Calculated properties

interstitial O in amorphous Ga-Zn oxide (Ga:Zn = 1:2), at a site where it rests at charge 0 as a peroxide ion, with O bonded to Ga at 1.89 Å, Zn at 1.98 Å, and O bonded to Zn at 1.96 Å, Zn at 1.98 Å by DD-PBE0 (remark: a learned potential made the glass; not checked against measurements, and a related check on crystals missed; one site in one model; includes a lasting rearrangement of the glass) -> transition level below conduction band (0/-2) 2.01 eV
aqueous-phase reaction [Hf(OH)2(H2O)6]²⁺ + C2H5NO2 → [Hf(C2H4NO2)(OH)(H2O)4]²⁺ + 3 H2O, ligand, in any protonation state: acetohydroxamate by ωB97M-V/SMD//B3LYP-D4 with 12 explicit outer waters (remark: not checked against measurements, and ωB97M-V/SMD's mean absolute error on binding constants is 2.5 log units) -> log10 of the equilibrium constant at 25 °C 8.5, standard Gibbs energy of reaction at 25 °C -48.4 kJ/mol
single GaSe-type AlS layer on a single PtS2 layer in parallel orientation and AbC AbbA registry, site order bottom to top, uppercase = anion, coherently strained layers by HSE06-D3(BJ) on r2SCAN+rVV10 geometries (remark: not checked against measurements) -> electrostatic potential step (vacuum above minus below) 165.5 mV
hexagonal La2O3 (space group P-3m1), Sn on La's site, charge 0, spin 1/2, about C3v symmetry, nucleus: O with 5 La at 2.42 to 2.83 Å, 3.21 Å from the atom with the most spin, mean of 3 alike by PBEsol on HSE06 geometries (remark: this charge is never the stable one) -> isotropic ¹⁷O hyperfine coupling a -10.6 MHz, axial ¹⁷O hyperfine coupling b (A∥ = a + 2b) -4.43 MHz, quadrupole coupling eQVzz/h of ¹⁷O 0.87 MHz, net spin on the atom (in its Voronoi cell) 0.039 electrons
(111) surface of germanium with every outermost atom terminated by a single hydrogen atom, etch step (*Ge)SiCl3 + HF(g) + H2O(g) → *GeH + H2O(g) + SiCl3F(g) (HF breaking the last Si-Ge back bond, with H2O as the proton's relay), lateral cell size: 1.25 nm² by r2SCAN+rVV10 -> change in the cell's outward dipole (after the step, with any gaseous product gone, from the surface before the step) 0.19 e Å
COOH(ads) → CO(ads) + OH(ads) on ZrSi2(021) (Si termination, axis order c < a < b) by harmonic transition-state theory on r2SCAN+rVV10//rev-vdW-DF2 (remark: the same calculation in rev-vdW-DF2 missed its lab check on barriers; the barrier may be too low, as DFT didn't follow the whole path) -> log10 of the forward rate constant in s⁻¹ (200 °C) 6.0, log10 of the forward rate constant in s⁻¹ (300 °C) 7.5, log10 of the forward rate constant in s⁻¹ (400 °C) 8.6, log10 of the backward rate constant in s⁻¹ (300 °C, per site at unit coverages) 0.1
borosilicate glass (BSG) with 4 B atoms per 15 Si atoms (Si30B8O72 cell), reaction Si-O + H2 → Si-H + H-O of one molecule with one Si-O bond, one representative site, d(Si–O) = 1.62 Å, ∠Si–O–Si = 136°, attacked Si bound to 4 O, leaving O to 2 Si by r2SCAN on r2SCAN+rVV10 geometries (remark: barely checked against measurements; the glass is a bond-switching model; probably about 0.2 eV too low, to judge by coupled cluster on molecules) -> transition-state energy (relative to the free gas and the empty glass) 2.76 eV, activation barrier (from the molecule's lowest state beside the bond) 2.59 eV
tetragonal (P42/nmc) Hf0.5Zr0.5O2 with Se on 6.25% of the anion sites, stress-free, one quasi-random Hf16Zr16O60Se4 cell by r2SCAN+rVV10 (remark: the tetragonal cell is distorted, and is tetragonal only on average) -> effective coordination number of Hf 5.8, mean bond length of Hf 2.111 Å, effective coordination number of Zr 6.1, mean bond length of Zr 2.162 Å, effective coordination number of O 3.2, mean bond length of O 2.134 Å
polar orthorhombic (Pca21) ZrO2 with Y on 6.25% of the cation sites and Mo on 3.12% of the cation sites, stress-free, one quasi-random Zr29Y2MoO64 cell by r2SCAN+rVV10 (remark: not checked against measurements) -> lattice constant a 5.283 Å, lattice constant b 5.074 Å, lattice constant c 5.096 Å
ferroelectric orthorhombic hafnium oxide, (Al_Hf–N_O) defect complex, charge -1, spin 1/2, on the O site with 3 Hf at a mean 2.10 Å, about C1 symmetry, nucleus: O with 3 Hf at 2.02 to 2.16 Å, 2.69 Å from the atom with the most spin by DD-PBE0 on HSE06 geometries (remark: the electron may be partly the host's own) -> isotropic ¹⁷O hyperfine coupling a -14.4 MHz, axial ¹⁷O hyperfine coupling b (A∥ = a + 2b) -7.15 MHz, quadrupole coupling eQVzz/h of ¹⁷O 1.63 MHz, net spin on the atom (in its Voronoi cell) 0.042 electrons
reaction Ti(N(CH3)2)4* → Ti(N(CH3)2)3* + N(CH3)2* on Si-terminated C54-TiSi2(111) precovered with 7.7 CH3 per nm², periodic surface cell of 1.82 square nanometres by harmonic transition-state theory on r2SCAN+rVV10//rev-vdW-DF2 (remark: the same calculation in rev-vdW-DF2 missed its lab check on clean surfaces' barriers; the surface itself rearranges; the barrier may be too high, as the path starts above the reactants' lowest state; the layer rearranges into a higher form than its reference, and a lower one may exist; may be too fast, as any rise to the separated fragments isn't counted) -> log10 of the forward rate constant in s⁻¹ (200 °C) -15.4, log10 of the forward rate constant in s⁻¹ (300 °C) -11.0, log10 of the forward rate constant in s⁻¹ (400 °C) -7.9
SiO2(101) (α-cristobalite, 4.9 single silanols/nm²), band of the Si-O stretch of OH bonded to Si (mixed with the motion of the slab's own bonds; 2 modes per cell) at the reacting site before the step O-SiH2I* + H2O → O-SiH2(OH)* + HI (earlier: SiH2I2 binds at O-H and loses I as HI), slab model with a cell area of 1.6 nm² by r2SCAN+rVV10 -> mean length of the stretching bonds 1.626 Å, Cartesian force constant between the bond's two atoms (along the bond) 26.9 eV/Å², share of the named motion in the band 68 %
hexagonal germanium dioxide, (F_O–v_O) defect complex, charge 0, spin 1/2, about C1 symmetry, nucleus: F with 1 Ge at 1.73 Å, part of the defect, 3.17 Å from the atom with the most spin by PBEsol on HSE06 geometries (remark: this charge is never the stable one) -> net spin on the atom (in its Voronoi cell) 0.009 electrons
a-In–Ga–Zn–O with cation ratio In:Ga:Zn = 1:4:1, O atom (bonded to 1 In and 2 Ga at 1.90 to 2.18 Å), quenched sample no. 5, free of defects by r2SCAN with semicore states (remark: such values missed their lab check; a learned potential made the glass) -> quadrupole coupling C_Q of ¹⁷O 4.41 MHz
amorphous In-Ga oxide (In:Ga = 1:5), O atom (bonded to 1 In and 2 Ga; 2.48 Å from the defect) at interstitial H (charge -1; as H on metal; nearest metals Ga at 1.5 Å, Ga at 2.6 Å, Ga at 2.7 Å, In at 2.8 Å and Ga at 3.1 Å) by HSE06 on r2SCAN geometries (remark: such values missed their lab check; a learned potential made the glass; usually not the lowest form at this charge; includes a lasting rearrangement of the glass; the sign means little, as η is near 1) -> quadrupole coupling C_Q of ¹⁷O 5.42 MHz
Zn4SeS3 (space group P-43m), Ca on Zn's site, an ordered alloy by DD-RSH-CAM (remark: a charge may not be stable; a further charge may be stable) -> highest stable charge 2 e, lowest stable charge 0.00 e